First-principles data

* Li2CdGeSe2Te2 [Fmm2]: PET-OMat-S+D3(BJ) (machine-learned potential) (remark: without LO-TO splitting) highest-frequency Γ mode without LO–TO splitting 413 cm-1
* K2TlAsCl6 [R3], -0.8% biaxial strain in the (11-20) plane: hybrid DFT (HSE06) (remark: without LO-TO splitting) highest-frequency Γ mode without LO–TO splitting 260 cm-1
* ScZr2Al [P4/mmm]: BEEF-vdW (remark: without LO-TO splitting) highest-frequency Γ mode without LO–TO splitting 284 cm-1
* MnTl12 [Im-3]: DFT (r2SCAN) (remark: without LO-TO splitting) highest-frequency Γ mode without LO–TO splitting 78 cm-1
* CdHg3Te4 [R3m], at 1 GPa: DFT-PBEsol (remark: without LO-TO splitting) highest-frequency Γ mode without LO–TO splitting 153 cm-1
* AgCuHgSnS4 [I-4], +1% biaxial strain in the (100) plane: DFT (r2SCAN) (remark: without LO-TO splitting) highest-frequency Γ mode without LO–TO splitting 332 cm-1
* SrRu2S4O2 [C2], +2% biaxial strain in the (001) plane, other dimensions held: DFT-PBEsol (remark: without LO-TO splitting) highest-frequency Γ mode without LO–TO splitting 531 cm-1
* In2Al2PSb3 [R3m]: DFT-PBEsol (remark: without LO-TO splitting) highest-frequency Γ mode without LO–TO splitting 411 cm-1
* GaAsO3 [R3m]: DFT-PBEsol (remark: without LO-TO splitting) highest-frequency Γ mode without LO–TO splitting 744 cm-1
* YNaSSe [Cmm2], on the lattice of YAgSSe: DFT (r2SCAN) (remark: without LO-TO splitting) highest-frequency Γ mode without LO–TO splitting 405 cm-1
* L12 NbRu3: PET-OMAD-S (machine-learned potential) (remark: without LO-TO splitting) highest-frequency Γ mode without LO–TO splitting 215 cm-1
* HfZrTiN3 [P-6m2]: PET-MAD-S 1.6 (machine-learned potential) (remark: without LO-TO splitting) highest-frequency Γ mode without LO–TO splitting 669 cm-1